When B2 MgSc is calculated with MACE-MPA-0 (machine-learned potential), the formation enthalpy is -0.04 eV per atom.